Simulation summary

PBEsol gives tetragonal Co$_{2}$NBr in No. 115 (remark: doubtful) a density of states N(E) averaged over approximately E$_{F}$ ± 0.2 eV of 0.851 states/eV per atom.

PBE gives MgZn2O3 in P3m1 (-1.5% biaxial strain in the (0001) plane) a m$_{e}$* of 0.22 mₑ.